Simulation summary

PBE run on MgZn₄S₅ in R3m finished: lattice constant a = 3.877 angstrom, c = 47.67 angstrom, density ρ = 3.581 g/cm3, average nearest-neighbor distance = 2.364 angstrom, separation of the closest pair of atoms = 2.354 angstrom
r2SCAN run on BaSrHf₂O₆ in Cmcm finished: lattice constant a = 8.237 angstrom, cell length b = 8.285 angstrom, c = 8.232 angstrom, density ρ = 8.015 g/cm3, average nearest-neighbor distance = 2.207 angstrom, average distance d_avg from Hf to the 6 nearest atoms = 2.076 angstrom
r2SCAN run on In₂HfSiO₇ in Cm finished: lattice constant a = 6.605 angstrom, cell length b = 8.819 angstrom, c = 5.207 angstrom, density ρ = 6.118 g/cm3, average nearest-neighbor distance = 1.828 angstrom, average distance d_avg from Hf to the 4 nearest atoms = 1.960 angstrom
PBEsol run on Ta₂WMo₂ in Fmmm finished: lattice constant a = 3.175 angstrom, cell length b = 4.566 angstrom, c = 22.44 angstrom, density ρ = 15.06 g/cm3, average nearest-neighbor distance = 2.714 angstrom, separation of the closest pair of atoms = 2.686 angstrom